Simulation summary

Task: estimate the PBEsol on r2SCAN+rVV10 geometries result for rutile-structured TiO₂ with 2 lanthanum substituted for titanium and 1 missing oxygen atom per 8 formula units (lowest arrangement found, (001) film at -2% biaxial strain, space group P1, the ideal rutile cell's axes a ≤ b) (remark: not checked against measurements; the rutile cell is partly reconstructed).
Answer: average BEC of Ti along a 4.70 e, average Born effective charge of Ti along the b axis 4.81 e, Born effective charge along c averaged over all Ti ions 5.42 e, average BEC of La along a 4.23 e, average Born effective charge of La along the b axis 4.37 e and Born effective charge along c averaged over all La ions 4.73 e